Simulation summary

- HfTi3Si2C6 in P3m1: hybrid DFT (HSE06) calculated smallest direct gap 1.507 eV, hole mass (harmonic mean over directions) 1.739 m_e
- Sc2Se2Te in Immm, +1.5% biaxial strain in the (100) plane, other dimensions held: GW (G0W0@r2SCAN) calculated smallest direct gap 2.541 eV